Calculated properties

Crystal; Space group; Method; Remark; E_f [eV atom⁻¹]
triclinic Na4Al4As3P; P1, no. 1; GGA-PBEsol; -; -0.4
tetragonal Fe3ZnCd2; P4/mmm, no. 123; GGA-PBEsol; -; 0.3
monoclinic Cu2CdSnS2Se2; Pc, no. 7; GGA-PBEsol; -; -0.4
trigonal CoAu4Cu5; P3m1, no. 156; GGA-PBEsol; -; 0.1
tetragonal In3GaAs3Sb; P4/mmm, no. 123; GGA-PBEsol; -; 0.0
monoclinic TeSe3O8; C2, no. 5; HSE; doubtful: it includes the strain energy of another functional's geometry; -0.7
Hg2Zn3S3Te2; R3m; MACE-MPA-0 (machine-learned potential); -; -0.4
trigonal SrCd2Sb2; P-3m1, no. 164; r²SCAN; -; -0.6